First-principles data

Task: estimate the MACE-MPA-0 (machine-learned potential) result for In2GaAl4P7 [Imm2, No. 44].
Answer: lowest optical phonon at the zone centre (negative if imaginary) 58.21 cm⁻¹